Experiment gives Ni2Ga3 (P-3m1) a = 4.06, c = 4.9 Å (D5_13 type).
Task: estimate the GGA-PBE result for Ni2Ga3 (space group P-3m1).
Answer: ρ 7.661 g/cm^3, average nearest-neighbor distance 2.453 Å, a-axis length 4.072 Å, c 4.930 Å and mean radius of the first coordination shell around the gallium site 2.647 Å

Q: What does GGA-PBE give for rhombohedral NaAsF6 (space group R-3)?
A: The ρ is 3.154 g/cm^3 and the average nearest-neighbor distance is 1.890 Å.

In experiments on unstrained AgCl (face centered cubic, Fm-3m), the density is 5.56 g/cm³.
Q: What does GGA-PBEsol give for rock-salt AgCl (space group Fm3̄m) (under biaxial strain of +1.5% in the (110) plane)?
A: The ρ is 5.857 g/cm^3, the average nearest-neighbor distance is 2.712 Å, the minimum distance from Ag to its nearest neighbors is 2.712 Å, the longest center-to-vertex distance in the Ag coordination polyhedron is 2.763 Å and the lattice strain Δd/d0 of the (110) planes is -2.283 %.

Task: estimate the GGA-PBE result for NbTa (space group Cmmm) (remark: doubtful).
Answer: ρ 12.49 g/cm^3